First-principles data

CdZn2SeTe2 (Cm); r2SCAN meta-GGA; smallest first-neighbour distance of selenium: 2.456 Å; longest Se bond length in the first coordination shell: 2.662 Å
SbGaSe2Te (C2/m); r²SCAN+D3(BJ); smallest first-neighbour distance of selenium: 2.561 Å; longest Se bond length in the first coordination shell: 2.784 Å